PdSn in Pnma, (010) surface, 3.9 Å film by PBEsol → work function 4.6 eV